First-principles data

The reaction Mo(CO)6 → Mo(CO)5* + CO* at a full inhibitor layer of 1,3-dimethylimidazol-2-ylidene (bound by IMe → C5H7N2* + ½ H2; 3.4 per nm²) on clean TiN (100) facet (1.78 nm² cell, gas at 10 Pa) was studied in transition-state theory on rev-vdW-DF2//r2SCAN+rVV10 (remark: not checked against measurements; a product has no bond to the surface, and might desorb; an unconfirmed saddle; its electronic state is in doubt; with estimated vibrations), where its log10 of the rate constant of the reverse reaction in s⁻¹ at 250 °C equals 8.8.